{"formula": "(010) monoclinic Y6AsSe5 surface", "sg": "C2/m, #12", "case": "slab thickness = 12.1 Å", "xc": "PBEsol", "density of states within about 0.2 eV of the Fermi level [states/eV per atom]": 0.462}
{"formula": "WPd8", "sg": "I4/mmm", "xc": "EAM (force field)", "volume [Å³ per atom]": 15}